{"compound": "Ga3O3N", "space_group": "R-3m", "system": "element: N, hole: whole", "method": "r2SCAN, with a whole hole", "energy of the first inflection in the nitrogen K-edge XANES in the full core-hole (FCH) approximation [eV]": 399.4, "energy of the first absorption maximum at the nitrogen K edge in the full-core-hole (FCH) approximation [eV]": 401.5, "absorption cross-section at the first N K-edge peak with a full core hole [Mb]": 1.801, "photon energy of the most intense N 1s NEXAFS resonance with a full core hole [eV]": 401.5}
{"compound": "Pr2NBr2F", "space_group": "Ibam", "system": "element: N, hole: whole", "method": "r2SCAN, with a whole hole", "energy of the first inflection in the nitrogen K-edge XANES in the full core-hole (FCH) approximation [eV]": 397.2, "energy of the first absorption maximum at the nitrogen K edge in the full-core-hole (FCH) approximation [eV]": 399.5, "absorption cross-section at the first N K-edge peak with a full core hole [Mb]": 2.280, "photon energy of the most intense N 1s NEXAFS resonance with a full core hole [eV]": 399.5}
{"compound": "α-titanium nitride bromide", "space_group": "Pmmn", "system": "element: N, hole: whole", "method": "r2SCAN, with a whole hole", "energy of the first inflection in the nitrogen K-edge XANES in the full core-hole (FCH) approximation [eV]": 396.7, "energy of the first absorption maximum at the nitrogen K edge in the full-core-hole (FCH) approximation [eV]": 397.4, "absorption cross-section at the first N K-edge peak with a full core hole [Mb]": 1.733, "photon energy of the most intense N 1s NEXAFS resonance with a full core hole [eV]": 397.4}
{"compound": "Zr4ON3", "space_group": "Pm-3m", "system": "element: N, hole: whole", "method": "r2SCAN, with a whole hole", "energy of the first inflection in the nitrogen K-edge XANES in the full core-hole (FCH) approximation [eV]": 397.5, "energy of the first absorption maximum at the nitrogen K edge in the full-core-hole (FCH) approximation [eV]": 399.96, "absorption cross-section at the first N K-edge peak with a full core hole [Mb]": 1.390, "photon energy of the most intense N 1s NEXAFS resonance with a full core hole [eV]": 404.2}